First-principles data

formula & case & functional & remark & IR band intensity per simulation cell (electric field along the surface normal) [km/mol] \\
\hline
Si(100)-(2×1), with one H on each dimer atom & band of the antisymmetric N-C stretch of CH2 bonded to C and N (mixed with the rock of CH3 bonded to C; rock of CH2 bonded to C and N; 6 modes per cell) at the reacting site after the step Si-H* + Hf(NEt2)4 → Si-Hf(NEt2)3* + HNEt2, 1.2 nm² cell & r²SCAN+rVV10 & not checked against measurements; the product may have lower forms & 54 \\
OH-terminated amorphous SiO$_{2}$ (4.1 OH nm⁻²) & band of the bend of CH bonded to two C and Hf (the 2nd highest in wavenumber of 6 such; one mode per cell) at the reacting site after the step O-H* + (O)2Hf(C5H5)(NMe2)* → (O)3Hf(C5H5)* + HNMe2 (earlier: HfCp(NMe2)3 binds at O-H and loses NMe2 as HNMe2, then the grafted group loses NMe2 as HNMe2 to another O-H), 1.5 nm² per periodic cell & r²SCAN+rVV10 & not checked against measurements; one small patch, and a learned potential made the glass; the product may have lower forms & 0.1 \\